Formula & Space group & Case & Theory & Result \\
\hline
La2MgMnO6 & R-3 & - & r2SCAN+U & computed lowest direct bandgap 3.06 eV \\
ordered Sn0.125Ge0.875 & P-43m & (311) slab & r2SCAN+rVV10 & surface energy per unit area 1.12 J/m^2 \\
Ag2O3 & Fdd2 & - & the study of doping limits (r2SCAN, against HSE06's band edges) & n-type pinning energy below the CBM -1.31 eV; p-type pinning energy relative to the VBM 0.69 eV; lesser of the p-type doping limit above E_V and the n-type doping limit below E_C -1.31 eV \\
Ca2PF & Pmmn & - & DFT-r2SCAN & heat of formation -2.41 eV per atom \\
Li8NbO6 & P-1 & - & r2SCAN+rVV10 & heat of formation -2.21 eV per atom \\
Li8Au & I4/mmm & - & DFT-r2SCAN & G 8 GPa; Young's modulus E 21 GPa \\
BaNi2In9 & P6/mmm & - & r2SCAN+rVV10 & computed energy gap 0.00 eV \\
YIr2O6 & P-31m & - & DFT-HSE06 & computed energy gap 0.81 eV \\